DFT results

- intact O2 molecule in the interstitial space of amorphous In–Ga–Zn oxide (In/Ga/Zn = 1/1/2), at a site beside a void where it rests at charge 0 as a triplet O2 molecule, with O bonded to Zn at 2.38 Å, Zn at 2.41 Å, and O bonded to no metal: HSE06 (relaxed in HSE06) (remark: a learned potential made the glass; not checked against measurements, and a related check on crystals missed; one site in one model) (0/2-) defect level below the bottom of the conduction band 0.71 eV, (0/-) defect level below the bottom of the conduction band 0.65 eV, (-/2-) defect level below the bottom of the conduction band 0.77 eV
- Cl_O in amorphous Ga-Zn oxide (Ga:Zn = 1:1), O site, first coordination shell in the undefected structure: 2 Ga (1.85, 1.89 Å) + 1 Zn (1.97 Å): DD-PBE0 (remark: a learned potential made the glass; not checked against measurements; one site in one model; one of its charges may have a lower form; includes a lasting rearrangement of the glass) (+/-) defect level below the bottom of the conduction band 0.22 eV
- O at an interstitial site in amorphous Ga-Zn oxide (Ga:Zn = 1:5 at. ratio), where at net charge 0 the defect is a peroxide dumbbell, its two O ends bound to Zn at 2.02/2.03/2.10 Å and 1.96/2.16 Å respectively: HSE06 (relaxed in HSE06) (remark: a learned potential made the glass; not checked against measurements, and a related check on crystals missed; one site in one model; a lower form exists; includes a lasting rearrangement of the glass) (-/2-) defect level below the bottom of the conduction band 1.29 eV, (0/2-) defect level above the top of the valence band 1.45 eV, (-/2-) defect level above the top of the valence band 1.22 eV
- single O2 molecule in an interstitial position in amorphous 1:1 In-Zn oxide, at a void-side site where it stays a triplet O2 at charge 0, held by an O–In bond of 2.58 Å and an O–Zn bond of 2.19 Å: HISS (remark: a learned potential made the glass; not checked against measurements, and a related check on crystals missed; one site in one model; includes a lasting rearrangement of the glass) (-/2-) defect level below the bottom of the conduction band 0.52 eV
- a-InGaZnO (In:Ga:Zn = 1:3:6) with one O atom replaced by Cl, O site, first coordination shell in the undefected structure: 2 Ga (1.82, 1.83 Å) + 1 Zn (1.98 Å): r²SCAN (remark: a learned potential made the glass; not checked against measurements; one site in one model; one of its charges may have a lower form; the ion has left its site, so it's more like an interstitial near a neutral vacancy; includes a lasting rearrangement of the glass) (+/-) defect level below the bottom of the conduction band -0.26 eV
- F_O in amorphous In-Ga oxide (In:Ga = 1:5), O site, first coordination shell in the undefected structure: 2 Ga (1.84, 1.87 Å) + 1 In (2.09 Å): r²SCAN (remark: a learned potential made the glass; not checked against measurements; one site in one model; one of its charges may have a lower form; in a larger cell the conduction band may take its electrons; includes a lasting rearrangement of the glass) (+/-) defect level below the bottom of the conduction band -0.85 eV
- O at an interstitial site in amorphous In-Ga oxide (In:Ga = 1:1 at. ratio), site hosting a peroxo group at defect charge 0, one O having Ga and In neighbors at 1.94 and 2.27 Å respectively, its partner two Ga at 1.89 and 2.07 Å: HSE06 (relaxed in HSE06) (remark: a learned potential made the glass; not checked against measurements, and a related check on crystals missed; the RPA puts such levels lower in energy; one site in one model) (0/2-) defect level below the bottom of the conduction band 0.66 eV
- vacant O site in amorphous In–Si oxide (In:Si = 14:1), mean for 5 oxygen sites, each surrounded by 3 In: HSE06 (remark: a learned potential made the glass; not checked against measurements; the RPA puts such levels lower in energy; leaves out sites that trap nothing; some of its traps are shallow in r2SCAN, and may ionise in a larger cell) (2+/0) defect level below the bottom of the conduction band -0.43 eV
- interstitial H in amorphous In-Sn-Zn-O with an In:Sn:Zn atomic ratio of 3:1:2, structure 5, 145 atoms per cell: HISS (remark: a learned potential made the glass; not checked against measurements) E_CBM − ε(+1/-1) for the lowest-energy site at each q (hydride only at q = -1) -1.02 eV, (+1/-1) charge transition level below the conduction band minimum, between the most stable site of each charge state -0.70 eV
- interstitial O in amorphous In-Zn oxide (In:Zn = 5:1), at a site where it rests at charge 0 as a peroxide ion, with O bonded to Zn at 2.02 Å, Zn at 2.04 Å, In at 2.26 Å, and O bonded to In at 2.14 Å, In at 2.15 Å: HSE06 (relaxed in HSE06) (remark: a learned potential made the glass; not checked against measurements, and a related check on crystals missed; one site in one model; includes a lasting rearrangement of the glass) (0/-) defect level below the bottom of the conduction band 0.78 eV, (-/2-) defect level below the bottom of the conduction band 0.32 eV, (0/2-) defect level above the top of the valence band 1.42 eV, (0/-) defect level above the top of the valence band 1.19 eV, (-/2-) defect level above the top of the valence band 1.65 eV
- N_O in amorphous Ga-Zn oxide (Ga:Zn = 5:1), Ga–O bond distances of 1.84, 1.88 and 1.90 Å at this oxygen site before the defect is introduced: r²SCAN (remark: a learned potential made the glass; not checked against measurements, and a related check on crystals missed; the RPA puts such levels lower in energy; one site in one model) (+/-) defect level below the bottom of the conduction band 1.44 eV
- β-silicon nitride (space group P63/m), Re_Si defect: HSE06 (remark: spin-orbit coupling matters here, and is left out; less sure for a partly filled d or f shell; the host's gap may be too narrow) (-/3-) defect level below the bottom of the conduction band 1.46 eV, (3-/4-) defect level above the top of the valence band 5.24 eV, (3-/4-) defect level below the bottom of the conduction band 0.53 eV